First-principles data

At the r2SCAN level, LaNiN$_{3}$ (C2/m) shows a theoretical density of 4.98 g/cm³ and a cohesive energy E$_{c}$ of 5.17 eV atom⁻¹.